DFT results

[SevenNet-l3i5 (machine-learned potential)] InAl2As3 (space group P3m1), +2.4% uniaxial strain along [0001]: lowest Γ-point phonon frequency excluding acoustic modes (imaginary reported as negative) = 52.32 cm^-1
[PBEsol] Cd₅S₂SeTe₂ (space group No. 160): lowest Γ-point phonon frequency excluding acoustic modes (imaginary reported as negative) = 20.50 cm^-1
[LDA] MgO (space group No. 223): lowest Γ-point phonon frequency excluding acoustic modes (imaginary reported as negative) = 186.6 cm^-1, mean electronic dielectric constant ε∞ = 2.603, polarization-averaged long-wavelength refractive index = 1.613, ne − no = 0.000; vs lab value: MgO (Fm-3m): refractive index = 1.74 (mean index); MgO (phase not stated): electronic permittivity = 2.95 (optical frequencies)
[PET-OMat-S+D3(BJ) (machine-learned potential)] InGaTe₂ (space group No. 186): lowest Γ-point phonon frequency excluding acoustic modes (imaginary reported as negative) = 18.78 cm^-1